Compound & Symmetry & Method & DOS near E$_{F}$ (about ±0.2 eV) [states/eV per atom] & ⟨v$_{F}$⟩ [10⁵ m/s] \\
\hline
SrMg2Y & P4/mmm & r²SCAN+SOC & 0.953 & 3.141 \\